Computed values

formula; case; method; remark; shortest distance across the vacancy, Ti-Ti [Å]
V_N in a monoclinic-HfO₂(001) stack between TiN(111) electrodes; electrode side of interface 1, 3.5 Å from the interface, 6 Ti neighbours, 6.3×10¹³ /cm²; r2SCAN meta-GGA; one site in one model; 3.03
V_N in a TiN(001)/a-SiO₂/TiN(001) stack with 1.7 extra O atoms per nm²; site in the electrode's interface layer (interface 1), CN(Ti) = 5, 8.6×10¹³ cm⁻²; r2SCAN meta-GGA; one site in one model; 3.07
a C vacancy in a stack of monoclinic HfO2(001) between Ti3AlC(001) electrodes; 2.0 Å inside the electrode from interface 1, at a site bonded to 6 Ti, 7.5×10¹³ per cm²; r2SCAN meta-GGA; one site in one model; 2.65